r²SCAN+rVV10 run on amorphous HfO2 with 6.7 OH per nm², inhibitor layer of butylamine (bound by BuNH2 + OH* → C4H10N* + H2O), 1.19 nm² cell, 0.8 molecules per nm² (remark: one patch of a glass that a learned potential made) finished: average length of the N–Hf bonds anchoring the molecules to the surface = 2.29 angstrom, mean Q_Bader of a molecule's largest adsorbed fragment = -0.62 e, change in the cell's dipole moment from the uninhibited surface (positive if its positive end points outward) = 0.02 e Å